DFT results

We ran rev-vdW-DF2 on CH3CH(CH3)NCHCNCH(CH3)CH3* dissociation to CH3CH(CH3)NCHCNC(CH3)CH3* + H* on the CoSi2(110) surface exposing both Co and Si (remark: this method missed its lab check) and found that its activation barrier from the adsorbed reactant is 1.05 eV.
We ran RPBE//rev-vdW-DF2 on hydrogen loss from adsorbed H2O (H2O* → OH* + H*) on the Ir(111) slab carrying 1.9 preadsorbed C5H4Me groups per nm² (periodic surface cell of 1.61 square nanometres) and found that its activation barrier from the adsorbed reactant is 0.99 eV and its reverse activation barrier from the separately adsorbed products is 0.53 eV.
We ran rev-vdW-DF2 on the reaction Al(Cp)* → Al* + (Cp)* on Al-terminated NiAl(100) (remark: this method missed its lab check; an adsorbate's ring lies on the surface, and has nearly left its metal; the barrier may be far too high, as the path may not begin at the reactant's lowest pose) and found that its activation barrier from the adsorbed reactant is 0.59 eV.
We ran r2SCAN+rVV10//rev-vdW-DF2 on the reaction Rh(C2H4)2(acac)* → Rh(C2H4)2* + acac* on Rh(211) precovered with 7.9 O per nm² (1.78 nm² cell, acac: acetylacetonate) (remark: the same calculation in rev-vdW-DF2 missed its lab check on clean surfaces' barriers; the surface itself rearranges; the barrier may be too high, as the path starts above the reactants' lowest state; the saddle has no imaginary mode on a rigid slab; the layer rearranges into a higher form than its reference, and a lower one may exist; DFT didn't follow the whole path; the slab's lower magnetic state isn't used) and found that its activation barrier from the adsorbed reactant is 1.37 eV.